Computed values

DFT (r2SCAN) predicts that PbBiO(AsO4) (space group P-1) has a net spin moment of 0.00 Bohr magnetons per atom.
r2SCAN+D4, with faces that a learned potential relaxed and DFT didn't gives Bi2AsSe2 (space group C2/m) an energy of formation of a 5 nm nanocrystal based on surface slabs optimised with an ML potential instead of DFT of -0.177 eV per atom.
r2SCAN+U predicts that Ca3AgV4(PO4)8 (space group C2/m) has a cell volume per atom of 11.9 Å³ per atom.
DFT (r2SCAN) predicts that LiSmW2O8(01-1) (space group P-1) has a surface energy per unit area of 0.62 J m⁻².
DFT (r2SCAN) gives Ti3SbN (space group Cmcm) a bulk modulus of 152 GPa.
r2SCAN+rVV10 gives NaAsF6 (space group Fm-3m) a formation energy of -2.60 eV per atom.
DFT (r2SCAN) gives HfCoGe2 (space group P4/nmm) a shear modulus of 76 GPa and a Young's modulus of elasticity of 191 GPa.
DFT (r2SCAN) predicts that Li8Ta7WO24 (space group P1) (remark: the magnetic order is undecided) has a net spin moment of 0.03 Bohr magnetons per atom.
DFT (r2SCAN) gives Fe3Al2Ge (space group P6_3/mmc) a maximum on-site magnetic moment of 2.31 μB, a magnetization of 0.00 T, an absolute spin polarisation at the Fermi level of 0.00 % and a ferromagnetic stabilization energy relative to the lowest competing magnetic order of -53 meV per magnetic atom.
r2SCANh predicts that BaTbAgTe3 (space group Cmcm) has a cell volume per atom of 32.8 Å³ per atom.
DFT (r2SCAN) predicts that KCu2NbSe4 (space group Ama2) has a ρ of 4.56 g/cm³, an energy above the convex hull of competing phases of -2 meV atom⁻¹ and an atomization energy per atom of 4.02 eV per atom.
DFT (r2SCAN) gives La2AgP2O (space group C2/m) a net spin moment of 0.00 Bohr magnetons per atom.